First-principles data

C vacancy near the SiO$_2$/4H-SiC(11$\bar{2}$0) interface, at a depth of 2.3 Å in the 4H-SiC from interface 1, site bound to 4 Si by HSE06 (remark: one site in one model; the carrier is trapped on other atoms nearby; involves a charge that breaks a bond of the interface's own; this method missed its lab check) => vertical level above valence band of 4H-SiC (charge 0 to -1) 2.87 eV, relaxation energy after the vertical transition (charge 0 to -1) 0.53 eV, vertical level above valence band of 4H-SiC (charge -1 to 0) 1.80 eV, relaxation energy after the vertical transition (charge -1 to 0) 0.54 eV, mass-weighted displacement ΔQ between the charge states (0/-1) 1.7 amu^½ Å